Calculated properties

We ran MS-B86bl on the (010) surface of SnSeTe (space group Pnma) (8.0 Å film) and found that its ionisation energy is 4.84 eV.

When a neutral In monovacancy (V_In) in monoclinic InAgSeO5 (space group C2/c) (calculated in a cell of 32 atoms) is calculated with PBEsol (remark: doubtful: the moment doesn't fit the electron count, so bands are partly filled on this k-mesh), the calculated maximum bandgap in the neighbourhood of the Fermi energy is 0.531 eV and the calculated E_LUMO − E_HOMO is 0.000 eV.